Simulation summary

compound & symmetry & system & method & remark & result \\
\hline
extra copper atom in compacted amorphous SiO$_{2}$ & - & midgap Fermi level & HSE06 on r2SCAN geometries & not checked against measurements; the glass is a bond-switching model & minimum-energy charge state q 1 e \\
gas-phase dissociation Ta(NEtMe)3⁻ → Ta(NEtMe)2⁻ + NEtMe & - & - & ωB97M-V//ωB97X-D3(BJ) & not checked against measurements; a ground state's spin is unsure; the ion is at best metastable & D(0 K) 3.42 eV \\
aqueous cleavage of the Si-B bond of Si(OH)3-BH3⁻ (a cluster model of boron-doped silicon) by HF & - & adduct-free direct pathway, 1 M etchant, 3 added explicit waters & DLPNO-CCSD(T)/CBS//B3LYP-D4 plus ωB97M-V/SMD solvation & this method missed its lab check & ΔG(separated reactants → reactant complex) at 25 °C 18.9 kJ/mol; Gibbs free energy change from the isolated reactants to the first transition state, which involves hydrogen transfer, at 25 °C 79.6 kJ/mol; free energy of the intermediate before bond cleavage with respect to the isolated reactants at 25 °C 15.8 kJ/mol; Gibbs energy of the second transition state relative to the separated reactants (Si-F forms and Si-B breaks, 25 °C) 39.0 kJ/mol; ΔG$_{PC}$ relative to isolated reactants (T = 25 °C) -109.8 kJ/mol \\
Br-doped 2H-MoSe$_{2}$ (P63/mmc, 6.25% of Se sites substituted, 2.0×10²¹ cm⁻³) & - & non-SOC calculation, bulk layered phase, ordered array of charge-neutral dopants, undoped lattice constants from r2SCAN+rVV10 & TASK on r2SCAN+rVV10 geometries & not checked against measurements; its carriers are neither clearly free nor bound & valence-band shift ΔE$_{v}$ relative to the undoped crystal, aligned at the host cores -0.054 eV; spectral weight P$_{Km}$(k) of the valence band edge state 97 %; VBM weight on Br 0.4 %; difference in valence band edge energy between spin channels (minority minus majority) 0.084 eV \\
orthorhombic Pd$_{5}$Al$_{3}$ & Pbam & - & rev-vdW-DF2 & not checked against measurements; counts from a falsely ferromagnetic state of an element & Gibbs free energy of formation at 200 °C (harmonic approximation) -0.844 eV atom⁻¹; Gibbs free energy of formation at 300 °C (harmonic approximation) -0.844 eV atom⁻¹; Gibbs free energy of formation at 400 °C (harmonic approximation) -0.844 eV atom⁻¹ \\
the reaction Ru(cyclo[C(C(CH3)2)CHCHC(CH3)CHCH])* → Ru* + cyclo[C(C(CH3)2)CHCHC(CH3)CHCH]* on Ru(10-11) & - & - & rev-vdW-DF2 & - & breaking Ru-C bond distance at the TS 2.89 Å; rigid-slab imaginary frequency at the first-order saddle point, given as a positive number 66 1/cm; net charge on the adsorbate at the saddle point (Bader partitioning) -0.53 e; zero-point energy contribution to the forward activation barrier 0.00 eV \\
tetragonal molybdenum disilicide & I4/mmm & (103) slab, C11b structure, Mo atom 0.10 Å beneath the top atom of a 16.2 Å slab, relaxed with 1×1 periodicity, cut through a 2.00 Å interplanar gap, Mo and Si exposed on each face & r2SCAN meta-GGA & r2SCAN probably overstates the clean faces' magnetism & out-of-plane displacement Δz from the bulk site (positive outward) -0.09 Å; displacement parallel to the surface from the ideal bulk site 0.01 Å; Bader effective charge Q 0.10 e; shortest Mo-Si interatomic distance 2.525 Å \\
third transition state in the aqueous cleavage of the Si-N bond of Si(OSiH3)2(NH2)-NHSiH3 (a cluster model of silicon oxynitride) by HF & - & 3 further explicit waters, etchant at 1 mol/L, associative path; at this point: 2 H transfers & ωB97M-V/SMD//B3LYP-D4 & - & Wiberg bond order between the central Si and the leaving N 0.55; intrinsic atomic orbital partial charge on the central silicon atom 1.80 e; IAO charge q(N) of the leaving atom -1.04 e \\
amorphous In-Zn oxide (In:Zn = 5:1) & - & O atom (bonded to 3 In and 1 Zn; to 3 In without the defect; 2.42 Å from the defect) at an O vacancy (charge +2; the missing O was bonded to 2 In and 1 Zn; nearest metals In at 1.9 Å, Zn at 2.0 Å, In at 2.2 Å, In at 3.0 Å and In at 3.2 Å) & HSE06 on r2SCAN geometries & such values missed their lab check; a learned potential made the glass; the structure isn't a minimum in HSE06 & electric quadrupole coupling constant C_Q of the O-17 nucleus -2.78 MHz \\
non-crystalline SiO$_{2}$ with 4.1 surface OH groups per square nanometer & - & reaction [C4H10O2Si]H* + MoO2Cl2 → [C4H10O2Si]MoO2Cl* + HCl at a full inhibitor layer of butyltrihydroxysilane (bound by Si(nBu)(OH)3 + H* → SiC4H11O2* + H2O; 2.8 per nm²), less one molecule per cell,, cell footprint 1.45 nm² & optB88-vdW//r2SCAN+rVV10 & not checked against measurements; one patch of a glass that a learned potential made; the slab has a lower form & adsorbed-product state energy with respect to the isolated reactants -0.85 eV \\
Ni2Al3 & P-3m1 & O migration by the interstitial mechanism, in the fastest direction, within the (001) plane, under 1 bar of O2, as if the solution stayed dilute and no compound formed & r2SCAN+rVV10 + harmonic transition-state theory on rescaled r2SCAN geometries and vibrations & not checked against measurements; a lower path may have been missed; reaching this path from the most stable site may cost more; beyond the dilute limit, so only a formal value & log10 permeability in atoms/(m·s) at 100 °C 41.2; log10 permeability in atoms/(m·s) at 400 °C 30.5; log10 permeability in atoms/(m·s) at 800 °C 25.7 \\
one S atom filling a single Nb vacancy 1.2 Å beneath the Si-terminated (10$\bar{1}$2) facet of NbSi$_{2}$ & - & S moves off-site on relaxation & RPBE on rescaled rev-vdW-DF2 geometries & the same calculation in rev-vdW-DF2 missed its lab check on pure metals; metastable, as the impurity lies lower away from the site & incorporation energy of S in place of Nb (vs. gaseous H$_{2}$S less H$_{2}$ for S, crystalline Nb for the removed atom) 1.94 eV; ΔE$_{seg}$ (this site minus the equivalent site at 4.1 Å depth) -2.50 eV \\